Compound  System  Method  Remark  Result
a-In–Ga–Zn–O with cation ratio In:Ga:Zn = 1:4:1  O atom (bonded to 2 Ga and 1 Zn at 1.90 to 2.07 Å), quenched sample no. 7, free of defects  r²SCAN with semicore states  such values missed their lab check; a learned potential made the glass  electric quadrupole coupling constant C_Q of the O-17 nucleus 3.89 MHz
Ga2O3 in the amorphous state  O atom (bonded to 3 Ga at 1.82 to 1.93 Å) (the 3rd highest in coupling of 3 such), quenched sample no. 5, free of defects  LAK on r²SCAN geometries  such values missed their lab check; a learned potential made the glass  electric quadrupole coupling constant C_Q of the O-17 nucleus 4.23 MHz
amorphous GaZnO_x (Ga/Zn = 2/1)  O atom (bonded to 1 Ga and 3 Zn; 2.39 Å from the defect) at interstitial H (charge -1; as H on metal; nearest metals Ga at 1.7 Å, Ga at 1.8 Å, Zn at 2.7 Å, Zn at 3.0 Å and Ga at 3.1 Å)  LAK on r²SCAN geometries  such values missed their lab check; a learned potential made the glass; usually not the lowest form at this charge  electric quadrupole coupling constant C_Q of the O-17 nucleus 1.89 MHz
amorphous GaZnO_x (Ga/Zn = 5/1)  O atom (bonded to 2 Ga and 1 Zn; 3.12 Å from the defect) at an O vacancy (charge 0; the missing O was bonded to 1 Ga and 2 Zn; nearest metals Ga at 1.5 Å, Zn at 1.6 Å, Zn at 2.5 Å, Ga at 3.2 Å and Ga at 3.5 Å)  LAK on r²SCAN geometries  such values missed their lab check; a learned potential made the glass  electric quadrupole coupling constant C_Q of the O-17 nucleus 4.13 MHz
amorphous In-Ga-Zn oxide (In:Ga:Zn = 1:3:6)  O atom (bonded to 1 In and 2 Zn at 1.92 to 2.07 Å), defect-free, quenched sample 7  LAK on r²SCAN geometries  such values missed their lab check; a learned potential made the glass  electric quadrupole coupling constant C_Q of the O-17 nucleus 3.52 MHz
amorphous InGaO_x (In/Ga = 1/2)  O atom (bonded to 1 In and 2 Ga; 3.61 Å from the defect) at interstitial H (charge -1; as H on metal; nearest metals In at 1.9 Å, In at 2.0 Å, Ga at 3.2 Å, Ga at 3.2 Å and In at 3.5 Å)  r2SCAN meta-GGA  such values missed their lab check; a learned potential made the glass; usually not the lowest form at this charge; includes a lasting rearrangement of the glass  electric quadrupole coupling constant C_Q of the O-17 nucleus 5.37 MHz; ηQ 0.35
a-In–Ga–Zn–O with cation ratio In:Ga:Zn = 2:3:1  O atom (bonded to 2 In and 2 Ga; 3.38 Å from the defect) at interstitial H (charge +1; as a hydroxyl; nearest metals Ga at 2.6 Å, Ga at 2.6 Å, In at 2.7 Å, Zn at 2.8 Å and Ga at 2.8 Å)  HSE06 on r²SCAN geometries  such values missed their lab check; a learned potential made the glass; includes a lasting rearrangement of the glass  electric quadrupole coupling constant C_Q of the O-17 nucleus -3.95 MHz
amorphous In-Ga oxide (In:Ga = 1:5)  O atom (bonded to 1 In and 2 Ga; 3.82 Å from the defect) at interstitial H (charge -1; as H on metal; nearest metals Ga at 1.5 Å, Ga at 2.3 Å, Ga at 2.9 Å, Ga at 3.3 Å and In at 3.4 Å)  r2SCAN meta-GGA  such values missed their lab check; a learned potential made the glass; usually not the lowest form at this charge  electric quadrupole coupling constant C_Q of the O-17 nucleus 6.01 MHz; ηQ 0.27